DFT results

Within r2SCAN, Ru₄Cu (Immm) is found to have a maximum distance from Ru to its first-shell neighbors of 2.723 Å.
Within r2SCAN, TiRuSi (Pnma) (-4.5% biaxial strain parallel to (001)) is found to have a maximum distance from Ru to its first-shell neighbors of 2.427 Å and an out-of-plane strain ε_⊥ for the (001) orientation of 5.458 %.